When trigonal strontium vanadium fluoride (SrV2F6) [P-31m] is calculated with r2SCAN+U, the constant-volume specific heat capacity at 298 K is 0.637 J/g·K.
We ran r2SCAN on Li3Sc(BO3)2 [P21/c] and found that its constant-volume specific heat capacity at 298 K is 1.04 J/g·K.
When trigonal calcium magnesium phosphide (CaMg2P2) [P-3m1] is calculated with r2SCAN, the constant-volume specific heat capacity at 298 K is 0.738 J/g·K.
We ran r2SCAN on Ba2InO3Br [P4/nmm] and found that its constant-volume specific heat capacity at 298 K is 0.303 J/g·K.
We ran r2SCAN+rVV10 on Ag2In2TeS3 [C2] and found that its constant-volume specific heat capacity at 298 K is 0.280 J/g·K.
When orthorhombic Ga2SeS2 [Imm2] is calculated with r2SCAN, the constant-volume specific heat capacity at 298 K is 0.400 J/g·K.
When triclinic CuAg2PO4 [P1] is calculated with r2SCAN, the constant-volume specific heat capacity at 298 K is 0.405 J/g·K.
When rhombohedral Nb2Ba4TeO12 [R3m] is calculated with r2SCAN, the constant-volume specific heat capacity at 298 K is 0.360 J/g·K.
We ran r2SCAN on K5Pr4Si4O16F [I-4] and found that its constant-volume specific heat capacity at 298 K is 0.491 J/g·K.
When tetragonal AgSrSeF [P4/nmm] is calculated with r2SCAN, the constant-volume specific heat capacity at 298 K is 0.324 J/g·K.
We ran r2SCAN on orthorhombic PbSrGeO4 [P2_12_12_1] and found that its constant-volume specific heat capacity at 298 K is 0.327 J/g·K.
When rhombohedral YSb5O12 [R-3m] is calculated with r2SCAN, the constant-volume specific heat capacity at 298 K is 0.381 J/g·K.
We ran r2SCAN+U on monoclinic cerium orthoniobate and found that its constant-volume specific heat capacity at 298 K is 0.393 J/g·K.
We ran r2SCAN+U on orthorhombic calcium manganese oxide (CaMnO2) [Pmmn] and found that its constant-volume specific heat capacity at 298 K is 0.665 J/g·K.
We ran r2SCAN on monoclinic Hg2SrO2Cl2 [P2_1/c] and found that its constant-volume specific heat capacity at 298 K is 0.265 J/g·K.
When orthorhombic barium strontium oxide (Ba2SrO3) [Fddd] is calculated with r2SCAN, the constant-volume specific heat capacity at 298 K is 0.338 J/g·K.